1. isolated slab with 6 metal-atom layers built from bulk P21/c Hf0.5Zr0.5O2 in the (100) orientation, Hf and Zr in alternate planes, with 2 × (O replaced by NH) on each face per 27 Å² cell: HSE06 on r2SCAN+rVV10 geometries (remark: not checked against measurements) specific surface energy (mean of both faces, relative to the crystal and free NH3 and H2O at 0 K) 2.65 J m⁻², formation energy relative to bulk monoclinic P21/c and gas-phase NH3 and H2O at 0 K 755.3 meV per cation, reaction energy relative to the bare film per O replaced by NH, with NH3 consumed and H2O released (negative if favorable) 0.797 eV
2. isolated slab with 6 metal-atom layers built from bulk P21/c HfO2 in the (100) orientation, with 1 H2O taken up on each face per 27 Å² cell: one-shot HSE06 on r2SCAN+rVV10 orbitals and geometries (remark: the same calculation in r2SCAN+rVV10 missed its lab check) specific surface energy (mean of both faces, relative to the crystal and free H2O at 0 K) 0.78 J m⁻², binding energy per adsorbed H2O relative to the pristine film (negative for favorable binding) -1.781 eV
3. isolated slab with 5 metal-atom layers built from bulk ferroelectric Pca21 ZrO2 in the (111) orientation, polar axis c, with 1 × (NH2⁻ added on the positive face and H⁺ added on the negative face) per 46 Å² cell: PBEsol on r2SCAN+rVV10 geometries (remark: not checked against measurements) specific surface energy (mean of both faces, relative to the crystal and free NH3 at 0 K) 1.00 J m⁻², energy with respect to the bulk monoclinic (P21/c) phase and isolated NH3 at 0 K 339.4 meV per cation, total energy of the corresponding bulk phase relative to the bulk m-phase (P21/c) 52.3 meV per cation, NH3 adsorption energy per pair of charges placed on the faces, relative to the clean slab (negative if exothermic) -1.633 eV